Simulation summary

Calculations on interstitial C in 3C-SiC (F-43m) (in its lowest form at each charge) with DD-r²SCAN (remark: not checked against measurements) yield a defect relaxation volume in charge state +2 at E_F = E_VBM of 11.2 Å3, a relaxation volume of the defect with charge +2, electron chemical potential at the CBM of 10.5 Å3, a lowest (most negative or least positive) strain derivative of the formation energy among defect orientations, (001) biaxial tension, charge state +2, Fermi level at the valence band maximum of -257 meV/%, a (dE_f/dε_∥)_max over orientations, (001) biaxial strain, tension positive, q = +2, E_F = E_VBM of -145 meV/%, a strain derivative of the defect formation energy for uniaxial stress along [110] (tensile strain positive), charge state +2, E_F at the VBM, minimum over defect orientations of -136 meV/% and a strain coefficient of the formation energy (tension positive) for uniaxial loading along [110] with free lateral relaxation, most positive over orientations, charge +2, Fermi level at E_V of -77 meV/%. Calculations on F_O-H_i in alpha-quartz SiO2 (ground-state configuration in each charge state) with hybrid DFT (HSE06) (remark: the pair may not be bound; not checked against measurements) yield a defect relaxation volume in charge state +2 at E_F = E_VBM of -10.3 Å3, a relaxation volume of the defect with charge +2, electron chemical potential at the CBM of 23.4 Å3, a dE_f/dε_∥ ((001) biaxial strain, tension positive, charge state +2, E_F = E_VBM) of 35 meV/%, a strain derivative of the defect formation energy for uniaxial stress along [100] (tensile strain positive), charge state +2, E_F at the VBM, minimum over defect orientations of -3 meV/% and a strain coefficient of the formation energy (tension positive) for uniaxial loading along [100] with free lateral relaxation, most positive over orientations, charge +2, Fermi level at E_V of 54 meV/%. With hybrid DFT (HSE06), we obtain for the point defect P_i in polar orthorhombic HfO2 (Pca2_1, orthorhombic) (in the energetically most favorable arrangement on its migration route) (remark: a rival form or path lies close; not checked against measurements) a defect relaxation volume in charge state -1 at E_F = E_VBM of 21.8 Å3 and a relaxation volume of the defect with charge -1, electron chemical potential at the CBM of 20.4 Å3. With hybrid DFT (HSE06), we obtain for Va_In-Va_O in InGaZnO4 (P2/m, monoclinic) (ordered cations, ground-state configuration in each charge state) (remark: not checked against measurements) a relaxation volume ΔV_rel of the 0 charge state of 4.6 Å3. With DFT (r2SCAN), we obtain for the point defect Au_Al in AlN (ground-state configuration in each charge state) (remark: not checked against measurements) a defect relaxation volume in charge state -2 at E_F = E_VBM of 11.6 Å3, a relaxation volume of the defect with charge -2, electron chemical potential at the CBM of -1.9 Å3, a dE_f/dε_∥ ((001) biaxial strain, tension positive, charge state -2, E_F = E_VBM) of -406 meV/% and a linear coefficient of E_f(ε) for uniaxial stress in the [100] direction, ε > 0 in tension, charge state -2, ε_F at the VBM of -145 meV/%. With DD-r²SCAN, we obtain for Al_Si-C_Si in Si (ground-state configuration in each charge state) a defect relaxation volume in charge state -1 at E_F = E_VBM of -20.3 Å3, a relaxation volume of the defect with charge -1, electron chemical potential at the CBM of -17.6 Å3, a dE_f/dε_∥ ((001) biaxial strain, tension positive, charge state -1, E_F = E_VBM) of 159 meV/%, a strain derivative of the defect formation energy for uniaxial stress along [110] (tensile strain positive), charge state -1, E_F at the VBM, minimum over defect orientations of 70 meV/% and a strain coefficient of the formation energy (tension positive) for uniaxial loading along [110] with free lateral relaxation, most positive over orientations, charge -1, Fermi level at E_V of 78 meV/%. With RPBE, we obtain for In on Au's site in Au (Fm-3m) (remark: the same calculation in PBEsol missed its lab check) a trace of the relaxation volume tensor of 3.7 Å3, a dE_f/dε for biaxial strain in the (111) plane, tension positive of -16 meV/% and a formation energy change per unit tensile strain under [100] uniaxial stress of -2 meV/%. Calculations on O_N-Va_Ga in GaN (ground-state configuration in each charge state) with DD-r²SCAN (remark: not checked against measurements) yield a defect relaxation volume in charge state -1 at E_F = E_VBM of 1.9 Å3, a relaxation volume of the defect with charge -1, electron chemical potential at the CBM of -4.2 Å3, a dE_f/dε_∥ ((001) biaxial strain, tension positive, charge state -1, E_F = E_VBM) of -16 meV/%, a strain derivative of the defect formation energy for uniaxial stress along [100] (tensile strain positive), charge state -1, E_F at the VBM, minimum over defect orientations of -23 meV/% and a strain coefficient of the formation energy (tension positive) for uniaxial loading along [100] with free lateral relaxation, most positive over orientations, charge -1, Fermi level at E_V of 18 meV/%.